Calculated properties

MoSTe (R3m) by r2SCAN+rVV10 => theoretical band gap 0.60 eV
Sn2SeTe (R-3m) by DFT-PBEsol => density 6.484 g/cm³, mean distance to the nearest neighbour 3.019 Å, lattice constant a 4.323 Å, lattice constant c 21.08 Å, mean distance from the Sn site to its 6 nearest neighbours 3.054 Å
ordered In0.5Ga0.5Se (R3m) by PBEsol+D3(BJ) => electron effective mass 0.08 m_e
Cr5NiTe6 (P-3m1) by PET-OMat-S (machine-learned potential) => lowest optical phonon at the zone centre (negative if imaginary) 37.82 cm⁻¹
Ni (Fm-3m) by optB88-vdW => magnetic moment 0.62 μB/atom [observed: saturation moment per atom 0.6 μB (fcc)]
Ag2Cu3NiIn2 (R3m), at 3 GPa by DFT-r2SCAN => volume 14.8 Å³/atom
Ba2HfZrO6 (P4/mmm), at 6 GPa by PBE0@PBE => theoretical smallest direct gap 6.114 eV
WMoO4 (P-6m2), -1% biaxial strain in the (0001) plane by PBE+D3(BJ) (remark: doubtful) => energy relative to the unstrained cell 5.249 meV/atom
ordered Hf0.5Zr0.5NbSi2 (Pmmm) by DFT-PBEsol => formation energy -0.48 eV/atom
In2Ga3BSb6 (P3m1) by DFT (LDA) => density 5.837 g/cm³, mean distance to the nearest neighbour 2.567 Å, lattice constant a 4.277 Å, lattice constant c 21.20 Å, mean distance from the B site to its 4 nearest neighbours 2.476 Å
lautite (CuAsS), +2.25% biaxial strain in the (001) plane by MACE-MPA-0 (machine-learned potential) => energy relative to the unstrained cell 3.683 meV/atom, mean in-plane stress, positive in tension 1.292 GPa
CuMnSb (I-4m2), -2% uniaxial strain along [001] by DFT-PBE => magnetic moment 0.00 μB/atom
K3Cl2I (P-6m2), at 2 GPa by GW (G0W0 from LDA) => theoretical smallest direct gap 5.609 eV
In2GaP3 (I-4m2), -3% biaxial strain in the (110) plane by HSE06@PBE => theoretical smallest direct gap 1.619 eV
SbNbTe4 (P-6m2), +2.4% uniaxial strain along [1-100], other dimensions held by PBE+D3(BJ) => mean distance to the nearest neighbour 2.910 Å, shortest distance from Nb to its first shell of neighbours 2.802 Å, longest distance from Nb to its first shell of neighbours 2.818 Å
K6PbNiO5 (P-1) by PBE+U => lattice constant a 6.399 Å, lattice constant b 7.646 Å, lattice constant c 12.55 Å